Within PW91, orthorhombic Al3InPAs3 in Amm2 is found to have a heat of formation of -0.47 eV atom⁻¹.

Within GGA-PBEsol, cubic ZnIn3Se3S in Pm-3m is found to have a heat of formation of -0.43 eV atom⁻¹.

Ga2AlAs3 in Imm2 was studied in PET-OMAD-S+D3(BJ) (machine-learned potential), where its heat of formation equals -0.29 eV atom⁻¹.

Within rVV10, BaGa5 in P6/mmm (remark: doubtful: it includes the strain energy of another functional's geometry) is found to have a heat of formation of -0.27 eV atom⁻¹.